DFT results

W(NtBu)2(NMe2)2 adsorbed on Ru(0001), with a quarter layer of O in hcp hollows (2×2), coverage 0.57 per nm², intact by r²SCAN+rVV10 -> net Bader charge on the adsorbate 0.26 e, work function change on adsorption -1.51 eV
adsorbed F atom on the bare (110) surface of molybdenum, surface coverage 0.89 /nm² by r²SCAN+rVV10 -> net Bader charge on the adsorbate -0.75 e, work function change on adsorption 0.00 eV, magnitude of the adsorbate's Hirshfeld spin moment 0.00 μB
NH$_2$NH adsorbed on the (111) face of iridium after preadsorption of 1.2 C5H4CH3 groups per nm², simulation cell of 1.61 nm² in the surface plane by rev-vdW-DF2 -> net Bader charge on the adsorbate -0.15 e, work function change on adsorption -0.55 eV, highest harmonic wavenumber of the adsorbate 3356 cm-1
Al(CH3CH(CH2)CH3)(EtCp) adsorbed on Al/Co-terminated CoAl(110) by rev-vdW-DF2 (remark: the program warned about an electronic state) -> net Bader charge on the adsorbate -0.32 e, work function change on adsorption (one adsorbate per 1.6 nm²) -0.59 eV, highest harmonic wavenumber of the adsorbate 3038 cm-1
Si$_{0.5}$Ge$_{0.5}$(100)-(2×1) with H-capped dimers (one H per dimer atom) and adsorbed PCl$_3$, molecular adsorbate, areal density 0.82 nm⁻² by r²SCAN+rVV10 (remark: one random arrangement of the alloy) -> net Bader charge on the adsorbate -0.03 e, vacuum level shift on adsorption 0.16 eV
AlMe2Cl on the clean, unpassivated RuO$_2$(110) surface, molecular adsorbate, areal density 0.85 nm⁻² by r²SCAN+rVV10 (remark: partly dissociated, with a bond stretched by over 18%; the slab's magnetism is unchecked; the slab's magnetism is probably much exaggerated; at best metastable, as a reacted form is lower in r2SCAN+rVV10) -> net Bader charge on the adsorbate 0.64 e, work function change on adsorption 0.13 eV, magnitude of the adsorbate's Hirshfeld spin moment 0.05 μB
OH adsorbed on hydroxylated hexagonal La2O3(0001), with 10.0 OH per nm², coverage 0.83 per nm², intact by r²SCAN+rVV10 (remark: one of several forms of this termination; the surface is metastable, as it has a lower form) -> net Bader charge on the adsorbate -0.77 e, vacuum level shift on adsorption 0.40 eV, magnitude of the adsorbate's Hirshfeld spin moment 0.00 μB
CH$_3$CCH$_3$ adsorbate on (021)-oriented C49 TiSi$_2$ terminated by its Si plane (lattice constants a < c < b) by rev-vdW-DF2 -> net Bader charge on the adsorbate -1.01 e, work function change on adsorption (one adsorbate per 1.36 nm²) -0.16 eV, highest harmonic wavenumber of the adsorbate 2983 cm-1
atomic S adsorbed on a free monolayer of MoS2, coverage 0.72 per nm² by r²SCAN+rVV10 -> net Bader charge on the adsorbate -0.12 e, vacuum level shift on adsorption 0.18 eV, magnitude of the adsorbate's Hirshfeld spin moment 0.00 μB
SiMe3Cl adsorbed on Si(100)-(2×1), with one NH2 and one H on each dimer, and every NH2 on the same side of the row, molecular adsorbate, areal density 0.85 nm⁻² by r²SCAN+rVV10 -> net Bader charge on the adsorbate 0.00 e, vacuum level shift on adsorption -0.48 eV
SiH2OH adsorbed on Ru/Si-terminated CsCl-type RuSi(110) by rev-vdW-DF2 -> net Bader charge on the adsorbate 0.18 e, work function change on adsorption (one adsorbate per 0.97 nm²) 0.16 eV, highest harmonic wavenumber of the adsorbate 3667 cm-1
H$_2$ on Al/Ni-terminated NiAl(110) with 8.5 preadsorbed O atoms/nm², simulation cell of 0.94 nm² in the surface plane by rev-vdW-DF2 -> net Bader charge on the adsorbate 0.00 e, work function change on adsorption -0.04 eV, highest harmonic wavenumber of the adsorbate 4260 cm-1